DFT results

Compound, System, Method, Remark, Result
amorphous InGaZnO4 (cooled at 270 K/ps), "O atom (bonded to 1 In and 3 Zn; to 1 In and 2 Zn without the defect; 2.49 Å from the defect) at interstitial H (charge +1; as a hydroxyl; nearest metals Ga at 2.5 Å, In at 2.7 Å, Zn at 3.0 Å, In at 3.2 Å and Ga at 3.6 Å)", DFT (r2SCAN), "not checked against measurements; a learned potential made the glass; without the cell's charged background, about 0.2 eV higher per unit of positive charge; with the core hole its sign may differ", initial-state O 1s binding-energy shift (relative to its element's mean in the defect-free film) 0.01 eV; initial-state O 1s binding-energy shift (relative to the same atom without the defect) -0.01 eV
"SiO₂ (amorphous, 4.1 surface OH per nm²)", "C atom (in a molecule with no bond to the surface; bonded to 3 H and C; 0.5 Å below the adsorbate-free surface's top heavy atom) of intact adsorbed GaEt3, at a coverage of 0.69/nm²", PBEsol ΔSCF on r2SCAN+rVV10 geometries, "not checked against measurements; one small patch, and a learned potential made the glass; the surface is metastable, as it has a lower form", core-level C 1s binding-energy shift (relative to C bonded to 3 H and C in gaseous GaEt3) -0.50 eV